Sr2PbZrO6 (space group Fm-3m); SevenNet-0+D3(BJ) (machine-learned potential); heat of formation: -2.53 eV/atom
trigonal Hg₆S₃Te₂Se (space group P31m, trigonal); revPBE+D3; heat of formation: -0.28 eV/atom
orthorhombic TaCrN₂ (space group Imm2, orthorhombic); MACE-MPA-0 (machine-learned potential); heat of formation: -0.76 eV/atom
orthorhombic Ag₅CuIn₂ (space group Pmm2, orthorhombic); PW91; heat of formation: 0.00 eV/atom
La2Au4AgIn (space group R-3m); MACE-MPA-0 (machine-learned potential) (remark: doubtful: it relaxed to a cell whose proportions differ from the given one's by over 8%); heat of formation: -0.66 eV/atom
orthorhombic VW₂Si₆ (space group Fmmm, orthorhombic); LAK; heat of formation: -0.25 eV/atom
orthorhombic Ba₂Co₂Pd₃Al₄ (space group Cmce, orthorhombic); DFT-PBE; heat of formation: -0.48 eV/atom
tetragonal Re₆PbGeC₂ (space group P4/mmm, tetragonal); RPBE (remark: doubtful: it includes the strain energy of another functional's geometry); heat of formation: 0.67 eV/atom